DFT results

HfO<sub>2</sub> (amorphous, 6.7 surface F per nm²), surface Hf atom (bonded to 6 O, and to F of the adsorbate; 4.0 Å below the adsorbate-free surface's top heavy atom) beside reacted ClF3 (split into ClF2 (on Hf) and F (on Hf)), areal coverage of 0.84 per square nanometer by HSE06 ΔSCF on r2SCAN+rVV10 geometries (remark: its lab check passed, but had no case like this; one small patch, and a learned potential made the glass; the surface is metastable, as it has a lower form; other products may be lower; less sure for a transition metal in a compound) -> Hf 4f7/2 relative binding energy (substrate line set to zero) 0.00 eV
(101) face of alpha-cristobalite SiO<sub>2</sub> with 2.4 O-bound trimethylsilyl groups and 2.4 OH groups per square nanometre, Hf atom (in a molecule with no bond to the surface; bonded to 4 N) of intact adsorbed Hf(NEtMe)4, areal coverage of 0.61 per square nanometer by r2SCAN ΔSCF on r2SCAN+rVV10 geometries (remark: not checked against measurements; one of several forms of this termination; less sure for a transition metal in a compound) -> Hf 4f7/2 XPS chemical shift vs. Hf bonded to 4 N in TEMAHf vapor -0.60 eV, initial-state core-level binding-energy shift of Hf 4f7/2 relative to Hf bonded to 4 N in TEMAH gas -0.05 eV, hafnium 4f7/2 core-level shift, final-state component, relative to Hf bonded to 4 N in gaseous TEMAH -0.55 eV
clean amorphous InGaZnO<sub>4</sub> surface, Hf atom (in C4H12HfN2; bonded to 2 N, and to 3 O of the surface) of the adsorbed product of the step Hf(NMe2)3* → Hf(NMe2)2* + NMe2* (earlier: Hf(NMe2)4 dissociates at its bond to NMe2), areal coverage of 0.86 per square nanometer by PBEsol ΔSCF on r2SCAN+rVV10 geometries (remark: not checked against measurements; one small patch, and a learned potential made the glass; the product may have lower forms; less sure for a transition metal in a compound) -> XPS chemical shift of Hf 4f7/2 with respect to Hf bonded to 4 N in TDMAHf vapor 0.97 eV
Ru(0001) with 1 ML of H in fcc sites, Hf atom (in C8H21HfO4; bonded to 4 O, and to 3 Ru of the surface) of reacted Hf(OEt)4 (turned into C8H21HfO4 (with H from the slab, on Ru)), areal coverage of 0.63 per square nanometer by r2SCAN ΔSCF on r2SCAN+rVV10 geometries (remark: not checked against measurements; other products may be lower; less sure for a transition metal in a compound) -> core-level Hf 4f7/2 binding-energy shift (relative to Hf bonded to 4 O in gaseous Hf(OEt)4, after adding the adsorbate-free surface's work function) -0.82 eV, initial-state part of the Hf 4f7/2 shift (relative to Hf bonded to 4 O in gaseous Hf(OEt)4, after adding the adsorbate-free surface's work function) 1.38 eV, final-state (screening) part of the Hf 4f7/2 shift (relative to Hf bonded to 4 O in gaseous Hf(OEt)4, after adding the adsorbate-free surface's work function) -2.20 eV